PET-OMat-S (machine-learned potential) predicts that ordered Ga0.75Al0.25As (space group I-42m) (+1.5% biaxial (100) strain at constant perpendicular cell length) has a strain-induced change in total energy of 4.505 meV/atom and a mean in-plane stress σ∥ (positive = tensile) of 1.978 GPa.
MACE-MPA-0 (machine-learned potential) gives Pb2ZrNbO6 (space group Fm-3m) (+2.25% shear strain between [110] and [001]) a strain-induced change in total energy of -18.82 meV/atom and a shearing stress of 0.626 GPa.